DFT results

Crystal, Space group, Case, Functional, Remark, Result
B2 PdCu, Pm-3m, "Ti substituting for Cu, 1 in 16", AM05, -, density of states within about 0.4 eV of the Fermi level 0.571 states/eV per atom
Mg9LaRh3, "P-1, triclinic", "neutral Mg vacancy (VMg) (next to 1 La, 6 Mg and 3 Rh), 26-atom cell", DFT (PBEsol), -, density of states within about 0.4 eV of the Fermi level 0.532 states/eV per atom
Ta3Si2, P4/mbm, -, DFT (PBEsol), -, density of states within about 0.4 eV of the Fermi level 0.532 states/eV per atom
AuSn(001) surface, "Pnma, orthorhombic", 5.6 Å film, DFT (PBEsol), -, density of states within about 0.4 eV of the Fermi level 0.478 states/eV per atom
Au2AgSn4, "R-3m, rhombohedral", "Sn-site Ga (GaSn) (4-fold site), 25% Ga", SCAN, -, density of states within about 0.4 eV of the Fermi level 0.334 states/eV per atom
MgY6Ru5, C2/m, "Ag substituting for Ru (site 3 of 3), 1 in 10", DFT (PBEsol), -, density of states within about 0.4 eV of the Fermi level 0.544 states/eV per atom
Zr6NbRh5, "C2/m, monoclinic", "Zr-site Ti (TiZr) (next to 2 Nb and 6 Rh), 1 in 12", r2SCAN meta-GGA, -, density of states within about 0.4 eV of the Fermi level 0.720 states/eV per atom
Ti2NbRu6Al3, "P-3m1, trigonal", "neutral Nb-on-Ru antisite (NbRu) (next to 4 Al, 3 Nb and 1 Ti), 36-atom cell", OFR2, -, density of states within about 0.4 eV of the Fermi level 0.561 states/eV per atom
2Ha-TaSe2, -, "Ta-site Ga (GaTa), 1 in 8", TASK, "doubtful: the cells may differ in a second way, such as a distortion that only some of them made, so their differences needn't come from the stated change", density of states within about 0.4 eV of the Fermi level 0.370 states/eV per atom
LaHf2Pd9, "P4/mmm, tetragonal", "Hf-site Ti (TiHf), 1 in 4", DFT (PBEsol), -, density of states within about 0.4 eV of the Fermi level 0.162 states/eV per atom
InGa2BAs4, R3m, "Zn substituting for In, 1 in 4", HSE12s, -, density of states within about 0.4 eV of the Fermi level 0.086 states/eV per atom
Sr4Zn, "I4/mmm, tetragonal", "Zn-site Cu (CuZn), 1 in 5", HISS, -, density of states within about 0.4 eV of the Fermi level 0.906 states/eV per atom
TiCoAl2, "P4/mmm, tetragonal", "neutral Al vacancy (VAl), 32-atom cell", DFT-LDA, -, density of states within about 0.4 eV of the Fermi level 0.851 states/eV per atom
YRu6As4, P-6m2, "neutral Ru vacancy (12-fold site), 33-atom cell", r²SCAN+D3(BJ), -, density of states within about 0.4 eV of the Fermi level 0.548 states/eV per atom
Zn3Al3Ga2, "R-3m, rhombohedral", -, r²SCAN+D3(BJ), -, density of states within about 0.4 eV of the Fermi level 0.300 states/eV per atom
Pt3Ag2, "P1, triclinic", "neutral Ag vacancy (VAg) (site 2 of 4), 30-atom cell", DFT (PBEsol), -, density of states within about 0.4 eV of the Fermi level 0.895 states/eV per atom
TaMo3, P4/mmm, -, DFT (PBEsol), -, density of states within about 0.4 eV of the Fermi level 0.538 states/eV per atom
Sc4STe5, "P-1, triclinic", "Te-site As (AsTe) (site 1 of 3), 1 in 15", HSE06 hybrid DFT, -, density of states within about 0.4 eV of the Fermi level 0.195 states/eV per atom
Ca2AgCu4Ga3, C222, -, TM, -, density of states within about 0.4 eV of the Fermi level 0.445 states/eV per atom
Ta6Mo2W3Co, Immm, -, DFT (PBEsol), -, density of states within about 0.4 eV of the Fermi level 0.648 states/eV per atom; shear modulus (Hill average) 105.0 GPa; Young's modulus (Hill average) 276.6 GPa; highest zone-centre vibration of the computed cell 234.8 cm⁻¹; energy of mixing from Ta6Mo5Co and Ta6W5Co in the Immm structure 5.476 meV/atom; Poisson's ratio (Hill average) 0.317
ScIr6Si4, "P-6m2, hexagonal", "neutral Ir vacancy (VIr) (4-fold site), 33-atom cell", vdW-DF-cx, -, density of states within about 0.4 eV of the Fermi level 0.349 states/eV per atom
NiAuSn6, "C2/m, monoclinic", -, DFT-LDA, -, density of states within about 0.4 eV of the Fermi level 0.504 states/eV per atom
V2W, "Fd-3m, cubic", "W-site Fe (Fe(W)), 25% Fe", optB88-vdW, -, density of states within about 0.4 eV of the Fermi level 0.901 states/eV per atom; spin polarisation near the Fermi level 14.91 %; net spin moment of the cell 2.591 μB; largest spin moment on one atom 2.183 μB
BaMgAgGa, "R3m, rhombohedral", "neutral interstitial Xe atom (Xe(i)), 32-atom cell", DFT (PBEsol), -, density of states within about 0.4 eV of the Fermi level 0.590 states/eV per atom
VNi2Zn, "P4/mmm, tetragonal", "Zn-site Cd (Cd(Zn)), 1 in 8", HSE06 hybrid DFT, -, density of states within about 0.4 eV of the Fermi level 0.442 states/eV per atom
W6IrCo, "Pm-3, cubic", "neutral Co vacancy (VCo), 32-atom cell", r²SCAN+rVV10, -, density of states within about 0.4 eV of the Fermi level 0.904 states/eV per atom; spin polarisation near the Fermi level -1.25 %; net spin moment of the cell 7.831 μB; largest spin moment on one atom 1.719 μB
BaAu8Cu4, "C2/m, monoclinic", "neutral Au-on-Cu antisite (AuCu), 26-atom cell", DFT (PBEsol), doubtful, density of states within about 0.4 eV of the Fermi level 0.258 states/eV per atom
PdAl2, "Fm-3m, cubic", "Pd-site Ag (AgPd), 1 in 8", HSE06 hybrid DFT, -, density of states within about 0.4 eV of the Fermi level 0.334 states/eV per atom
Ge5Si2C, Cm, "neutral C vacancy, 32-atom cell", DFT (PBEsol), -, density of states within about 0.4 eV of the Fermi level 0.169 states/eV per atom
Hf2Ni3Cu4, "C2/m, monoclinic", "Hf-site Mn (MnHf), 1 in 8", DFT (PBEsol), -, density of states within about 0.4 eV of the Fermi level 0.554 states/eV per atom; spin polarisation near the Fermi level -0.46 %; net spin moment of the cell 4.012 μB; largest spin moment on one atom 3.757 μB
CsCl-type TiRu, -, -, MS-PBEl, -, density of states within about 0.4 eV of the Fermi level 0.244 states/eV per atom
TiNbCo4Al2, "P-4m2, tetragonal", -, r²SCAN+rVV10, -, density of states within about 0.4 eV of the Fermi level 0.766 states/eV per atom